Calculated properties

Cs2O (R-3m)
functional: hybrid DFT (HSE06)
computed energy gap: 1.51 eV
observed: band gap 2.0 eV (approximate)